DFT results

diamond cubic silicon in Fd-3m, cubic, (Ge_Si + C_i) complex, charge +1, spin 1/2, about Cs symmetry, nucleus: Si with 4 Si at 2.29 to 2.36 Å, 3.39 Å from the atom with the most spin, mean of 2 alike; DD-PBE0 on HSE06 geometries (remark: sensitive to the k-mesh); Voronoi spin population of the atom 0.037 electrons